Crystal  Space group  Method  Transverse wave speed cT in a polycrystalline solid [km/s]  Elastic Debye temperature θD [K]
Zn₂Cd₄S₅Se  P1, #1  PET-OMAD-S (machine-learned potential)  2.089  244.9